Calculated properties

- product complex in the TiF3 + GeH3F abstraction channel of the gas-phase TiF4 + GeH3 reaction, doublet state: ωB97X-D3(BJ) titanium–fluorine distance for the bond that the reaction cleaves 2.07 angstrom, Ti-F MBO (bond broken on reaction) 0.28, Ge–F separation for the bond created by the reaction 1.84 angstrom, bond order (Mayer) of the Ge–F bond formed on going from reactants to products 0.61